[HISS] hexagonal La6AlTe2 (P-62m), (10-10) surface plane, 22.4 Å thick film: density of states within about 0.2 eV of the Fermi level = 0.986 states/eV per atom
[HSE] orthorhombic LaRhAl2 (Cmcm), (001) surface plane, 10.9 Å thick film: density of states within about 0.2 eV of the Fermi level = 0.458 states/eV per atom
[r²SCAN+SOC] rhombohedral Nb3C2 (R-3c), (0001) surface plane, 10.0 Å thick film: density of states within about 0.2 eV of the Fermi level = 0.611 states/eV per atom
[HSE06+D3(BJ)] monoclinic ZrTaSn2Se8 (P2/m), two-dimensional (2D) nanosheet, number of layers: 2 (remark: doubtful: the cells may differ in a second way, such as a distortion that only some of them made, so their differences needn't come from the stated change): density of states within about 0.2 eV of the Fermi level = 0.118 states/eV per atom
[GGA-PBEsol] tetragonal Y3Ru2Zn (P4/mmm): density of states within about 0.2 eV of the Fermi level = 0.621 states/eV per atom
[WC] rhombohedral CaYTeSe (R3m): density of states within about 0.2 eV of the Fermi level = 0.415 states/eV per atom, mean Fermi velocity = 5.484 10⁵ m/s
[r²SCAN] tetragonal ordered RuGe0.5Sn0.5 (P4/mmm), (110) surface plane, 6.5 Å thick film: density of states within about 0.2 eV of the Fermi level = 0.617 states/eV per atom
[r²SCAN] orthorhombic ScHfZr2 (Pnma), (001) surface plane, 19.2 Å thick film: density of states within about 0.2 eV of the Fermi level = 0.867 states/eV per atom